Simulation summary

r2SCAN, with faces that PET-OMat relaxed and DFT didn't predicts that SnF3 (R-3) has a formation energy of a 5 nm particle, from slabs that a learned potential alone relaxed of -2.552 eV per atom.

VASP (PBEsol with hybrid band edges) predicts that Si grown at 1200 °C and doped with Ga to 10^20.22 cm⁻³ has a log10 of the holes per cm³ of 20.22, a log10 of the solubility per cm³ of 20.04 and a supersaturation of 0.107 eV.

r2SCAN+rVV10 predicts that the (2-1-12) surface of Mg2BeCl6 (P-31m) has a surface energy of 0.16 J/m².

PBE predicts that the (111) fluorite-type LaH₂ surface has a work function of 2.57 eV.

G0W0 with spin-orbit coupling predicts that TlBi₂Cl₇ (P-1, triclinic) has a computed band gap of 4.30 eV.

r2SCAN+rVV10 gives PoOBr2 (P21/m) a formation energy of -0.79 eV per atom.

r2SCAN gives LiCl·H2O (Pmma) a formation energy of -1.47 eV per atom. When LiCl(H2O)1 (phase not stated) is measured, the formation enthalpy is -170.31 kcal/mol, or -1.4771 eV/atom (298 K).

r2SCAN gives CuZr3PS4 (P2/m) a volume of 19.9 Å³ per atom.

r2SCAN gives AcIr2P (Cmcm) a formation energy of -0.95 eV per atom.

rev-vdW-DF2 gives TiSeS (P2₁/m, monoclinic) a density of 4.33 g/cm³, an energy above competing phases of 2 meV/atom and a states at Fermi level of 0.22 per eV per atom.

VASP (RPBE) predicts that +1.5% strained Au/Ag/Pd(111) has a d-band centre of -3.44 eV, a lowest exchange energy with the second layer of 0.07 eV, an overpotential of oxygen reduction of 0.864 V and a dissolution potential of 1.58 V.

r2SCAN+rVV10 predicts that NiScThN₃ (Imm2, orthorhombic) has a formation energy of -1.39 eV per atom.

r2SCAN predicts that LuPaO₄ (I4₁/amd, tetragonal) has a density of 10.37 g/cm³, an energy above competing phases of -126 meV/atom and a cohesive energy of 7.66 eV/atom.

BEEF-vdW gives Li₂ZrTe₃ (C2/m, monoclinic) a net magnetic moment of 0.00 μB per atom.

r2SCAN+rVV10 predicts that B4O5S (P21/m) has a formation energy of -2.19 eV per atom.

r2SCAN predicts that the (211) LaPt surface (Pm-3m, cubic) has a surface energy of 0.79 J/m².